Ge(111), with one H on each top Ge atom, etch step (*Ge)3GeBr + Br(g) → (*Ge)2GeBr2 + *Ge• (Br• breaking the Ge-Ge back bond), 1.25 nm² cell; r2SCAN+rVV10 (remark: its electronic state is in doubt; the saddle covers only part of the step; the saddle may be that of another motion; without the halogen atom's spin-orbit coupling); ZPE correction to ETS (referenced to separated reactants) 0.01 eV
clean GaN(10-10), reaction NH3(g) → NH2* + H* (dissociative adsorption; NH2 goes to the B atom and H to the N atom) at two bonded surface atoms (bare B and bare N), 1.32 nm² cell; r2SCAN+rVV10; zero-point vibrational energy (ZPVE) correction to the TS energy, relative to the separated reactants -0.02 eV; ZPE(product) − ZPE(separated reactants) 0.12 eV